Task: estimate the transition-state theory on optB88-vdW//r2SCAN+rVV10 result for dicarbonyl(cyclopentadienyl)(ethyl)ruthenium adsorbed on a full inhibitor layer of (dimethylamino)trimethylsilane (bound by SiMe3(NMe2) + H* → SiC3H9* + C2H7N; 2.8 per nm²) on non-crystalline SiO2 with 4.1 surface OH groups per square nanometer (1.45 nm² supercell, gas pressure 10 Pa) (remark: not checked against measurements; one patch of a glass that a learned potential made; the slab has a lower form; with estimated vibrations).
Answer: log10 of the equilibrium fractional coverage by the intact molecule, ignoring reactions (250 °C) -6.8

Q: What does PBEsol ΔSCF on r2SCAN+rVV10 geometries give for a C atom (bonded to 3 H and In; C-In 2.16 Å) of intact adsorbed (3-dimethylaminopropyl)dimethylindium on bare amorphous InGaZnO4 (coverage 0.86 per nm²) (remark: not checked against measurements; one small patch, and a learned potential made the glass; partly dissociated, with a bond stretched by over 18%; at best metastable, as a reacted form is lower)?
A: The core-level C 1s binding-energy shift (relative to C bonded to 3 H and In in gaseous InMe2(dmp)) is 1.26 eV.